{"formula": "amorphous indium gallium zinc oxide with an atomic ratio of In:Ga:Zn = 1:3:2", "case": "O atom (bonded to 1 In, 1 Ga and 1 Zn; 3.24 Å from the defect) at an O vacancy holding one H (charge +1; as H on metal; the missing O was bonded to 1 In and 2 Ga; nearest metals Ga at 1.8 Å, In at 2.1 Å, Ga at 2.8 Å, Ga at 3.2 Å and Ga at 3.2 Å)", "xc": "r²SCAN", "remark": "not checked against measurements; a learned potential made the glass; without the cell's charged background, about 0.2 eV higher per unit of positive charge; with the core hole its sign may differ", "initial-state ΔBE(O 1s) vs. the O mean in the defect-free film [eV]": 0.01, "initial-state ΔBE(O 1s) vs. the same atom without the defect [eV]": 0.00}
{"formula": "amorphous In-Ga-Zn oxide (In:Ga:Zn = 1:1:2)", "case": "O atom (bonded to 1 In and 3 Zn; 3.20 Å from the defect) at interstitial H (charge -1; as a hydroxyl; nearest metals Zn at 2.5 Å, Zn at 2.6 Å, Ga at 2.9 Å, In at 3.4 Å and Ga at 3.5 Å)", "xc": "r²SCAN", "remark": "not checked against measurements; a learned potential made the glass; metals trap two of the electrons, and in HSE06 such forms are almost never as stable as charge +1; without the cell's charged background, about 0.2 eV higher per unit of positive charge; with the core hole its sign may differ", "initial-state ΔBE(O 1s) vs. the O mean in the defect-free film [eV]": 0.14, "initial-state ΔBE(O 1s) vs. the same atom without the defect [eV]": -0.20}
{"formula": "amorphous indium gallium zinc oxide with an atomic ratio of In:Ga:Zn = 2:1:1", "case": "O atom (bonded to 4 In; 2.79 Å from the defect) at interstitial H (charge -1; as H on metal; nearest metals In at 1.7 Å, Zn at 2.3 Å, Ga at 3.0 Å, In at 3.4 Å and In at 3.4 Å)", "xc": "r²SCAN", "remark": "not checked against measurements; a learned potential made the glass; usually not the lowest form at this charge; without the cell's charged background, about 0.2 eV higher per unit of positive charge; with the core hole its sign may differ", "initial-state ΔBE(O 1s) vs. the O mean in the defect-free film [eV]": 0.23, "initial-state ΔBE(O 1s) vs. the same atom without the defect [eV]": -0.52}
{"formula": "glassy InGaZnO4", "case": "O atom (bonded to 1 In and 2 Ga; 2.13 Å from the defect) at an O vacancy (charge +2; the missing O was bonded to 3 In and 1 Ga; nearest metals In at 2.2 Å, Ga at 2.2 Å, In at 2.4 Å, In at 2.9 Å and Zn at 3.5 Å)", "xc": "r²SCAN", "remark": "not checked against measurements; a learned potential made the glass; without the cell's charged background, about 0.2 eV higher per unit of positive charge; with the core hole its sign may differ", "initial-state ΔBE(O 1s) vs. the O mean in the defect-free film [eV]": -0.07, "initial-state ΔBE(O 1s) vs. the same atom without the defect [eV]": 0.17}